Computed values

initially clean Mo(110) surface with Br at a coverage of 7.2 × 10¹⁴ cm⁻², recoil ejection of MoBr2 from the surface, kick along the outward normal to the group MoBr2 as a whole with ligands that it shared with its neighbours, which has 10 Mo-Mo and 4 Br-Mo bonds to the surface and whose Mo lies 2.08 Å below the highest atom, 0.84 nm² cell at 0 K
functional: RPBE on r2SCAN geometries
remark: the same calculation in r2SCAN missed its lab check on differences between elements' cohesive energies
frozen-atom removal energy (to take neutral MoBr2 far away with every atom frozen): 8.02 eV

initially bare TiN(100), then modified (added Cl: 5.6 per nm²), recoil ejection of TiCl from the surface, kick along the outward normal to the group TiCl as a whole, which has 5 Ti-N bonds to the surface and whose Ti lies 2.25 Å below the highest atom, 0.71 nm² cell at 0 K
functional: PBEsol on r2SCAN geometries
remark: not checked against measurements
frozen-atom removal energy (to take neutral TiCl far away with every atom frozen): 9.08 eV

TaC [Fm-3m], vacancy-mediated Na diffusion, substitutional on the Ta site, paired with V_Ta
functional: RPBE on r2SCAN geometries
remark: not checked against measurements
solute-vacancy binding energy (positive if they attract): -0.18 eV

NiSi [Pnma], unsupported 1.11-nm-thick nanosheet with (001) faces, made, atomic layers: 16, termination: Si on Ni (both surfaces), as-cut outer layer spacing: 0.59 Å, adsorbate: H (ordered, top surface), coverage: 5.9 atoms/nm², temperature: 300 K, current direction: [010]
functional: RPBE on rescaled r2SCAN geometries
remark: not checked against measurements
ballistic conductance per width (Fermi level shifted by -0.2 eV): 8.09 G₀/nm
ballistic conductance per width (Fermi level shifted by -0.1 eV): 8.01 G₀/nm
ballistic conductance per width (Fermi level shifted by +0.1 eV): 7.43 G₀/nm
ballistic conductance per width (Fermi level shifted by +0.2 eV): 6.85 G₀/nm

single W adatom on clean TiC(100)
functional: transition-state theory on rev-vdW-DF2 with r2SCAN+rVV10's prefactor
remark: the same calculation in r2SCAN+rVV10 missed its lab check on barriers
rate per path of hopping in the easiest direction (25 °C): 3.1e-08 s⁻¹
rate per path of hopping in the easiest direction (100 °C): 0.00039 s⁻¹
rate per path of hopping in the easiest direction (250 °C): 18 s⁻¹
rate per path of hopping in the easiest direction (400 °C): 7000 s⁻¹

hydroxylated monoclinic ZrO2(-111), with 4.5 bridging OH per nm², band of the bend of OH bonded to Hf and two Zr (the higher in wavenumber of 2 such; one mode per cell) at the reacting site after the step O-HfCl3* + H2O → O-HfCl2(OH)* + HCl (earlier: HfCl4 binds at O-H and loses Cl as HCl), 1.3 nm² cell
functional: r2SCAN+rVV10
remark: the product may have lower forms
share of the named motion in the band: 74 %

N vacancy near the interface of SiO2 on Si3N4 (model 2), interface 2, depth 0.4 Å into a-SiO2, 3 silicon neighbors
functional: r2SCAN
remark: one site in one model; a metastable level in HSE06; includes a wider rearrangement of the stack; the defect moves or rebonds away from this site; the same calculation in HSE06 missed its lab check
transition level above valence band of amorphous Si3N4 (+1/0): 2.20 eV

reaction Ni(CH2CHCH2)(Cp)* → Ni(Cp)* + CH2CHCH2* on Al/Ni-terminated NiAl(110) precovered with 2.1 CH3CH(CH2)CH3 per nm², periodic surface cell of 0.94 square nanometres
functional: harmonic transition-state theory on RPBE//rev-vdW-DF2
remark: the path may rise further; only an estimate, as no saddle converged; may be too fast, as any rise to the separated fragments isn't counted
log10 of the reaction probability per collision from the gas (300 °C, if the layer doesn't block it): -21.8

reaction Al(CH3CH(CH2)CH3)3* → Al(CH3CH(CH2)CH3)2* + CH3CH(CH2)CH3* on Al/Cu-terminated η2-CuAl(001) (axes b < c < a)
functional: rev-vdW-DF2
remark: this method puts whole depositions too far uphill; a pose with a barely broken bond is lower
reaction energy (each species adsorbed separately): -0.54 eV

perovskite BaTiO3:Nd,Al (3 Nd_Ba + 3 Al_Ti per 8 f.u.), single SQS, zero stress, space group P1
functional: r2SCAN+rVV10
remark: not checked against measurements
mean bond length of Ba: 2.799 Å
shortest bond of Ba: 2.698 Å
effective coordination number of Ba: 11.8
largest displacement of Ba from its ideal site: 0.06 Å
mean bond length of Nd: 2.654 Å
shortest bond of Nd: 2.472 Å

H3O⁺-mediated Zr–O bond hydrolysis in Zr(OH)3–OZr(OH)3 (ZrO2 cluster model) in aqueous solution, 1 extra explicit H2O, etchant concentration 1 mol/L, hydrolytic mechanism
functional: r2SCAN-D4/SMD//B3LYP-D4
remark: this method missed its lab check; a structure keeps a stray imaginary mode; includes the metal's uptake of water; the metal may hold too few waters; with so few waters the separated reactants lie too high, so the etchant seems too reactive; forms with a further bridge, which can be much lower, were left out
Gibbs energy of the reactant complex relative to the separated reactants (25 °C): -69.0 kJ/mol

ZnInGaO4 [R3m], point defect Pb_Zn, ordered structure, +2 charge state
functional: HSE06
remark: its small supercell probably lowers the symmetry
distance from Pb to O (the 3 nearest O): 2.06 Å
stretching force constant between Pb and O (the 3 nearest O): 13.4 eV/Å²
distance from Pb to O (the 4th nearest O): 2.06 Å
stretching force constant between Pb and O (the 4th nearest O): 12.7 eV/Å²
distance from Pb to O (the 5th nearest O): 2.36 Å
stretching force constant between Pb and O (the 5th nearest O): 1.3 eV/Å²

amorphous In-Zn-O with In:Zn = 1:3, 18 In atoms, undefected host, quenched structure no. 6
functional: HSE06 on r2SCAN geometries
remark: such values missed their lab check, which had only other elements; a learned potential made the glass
mean size of the quadrupole coupling C_Q of ¹¹⁵In (over all): 195 MHz
mean size of the quadrupole coupling C_Q of ¹¹⁵In (over the 9 bonded to 5 O): 168 MHz
mean size of the quadrupole coupling C_Q of ¹¹⁵In (over the 8 bonded to 6 O): 213 MHz

(001)-oriented GaAs with a clean c(4×4)α surface, reaction AsH2C(CH3)3(g) → AsHC(CH3)3* + H* (dissociative adsorption; AsHC(CH3)3 goes to the Ga atom and H to the As atom) at the two atoms of one dimer (bare Ga and bare As), central dimer of the block, 1.28 nm² surface cell
functional: r2SCAN+rVV10
remark: not checked against measurements
adsorption energy before reaction (negative if bound): -1.14 eV
reaction energy (from the separated reactants to the product): -0.89 eV

amorphous mixed oxide of indium, gallium and zinc in the atomic proportions 3:2:1, H atom (neighbours Zn at 1.63 Å (which has 3 O), Ga at 1.78 Å (4 O); nearest O at 2.48 and 2.54 Å; H at 1.60 Å) at an O vacancy holding two H (charge +2; as one H on metal and a hydroxyl; the missing O was bonded to 1 In, 1 Ga and 1 Zn; nearest metals Zn at 1.9 Å, Ga at 1.9 Å, In at 2.3 Å, Ga at 3.3 Å and In at 3.7 Å)
functional: HSE06 on r2SCAN geometries
remark: such values missed their lab check, which had only other elements; a learned potential made the glass
quadrupole coupling C_Q of ²H: 0.080 MHz
field-gradient asymmetry η: 0.27

an O vacancy near the interface of Al2SiO5 on GaN(0001), 4.0 Å into the amorphous Al2SiO5 from interface 1, the Ga face, (0001), of GaN against Al2SiO5, at a site bonded to 2 Al + 1 Si
functional: r2SCAN
remark: one site in one model; one charge is only metastable; a nearby site is lower; a lower state of another sort isn't counted; includes a wider rearrangement of the stack; a lower structure may be missing; the same calculation in HSE06 missed its lab check
transition level above valence band of GaN (+2/+1): 2.73 eV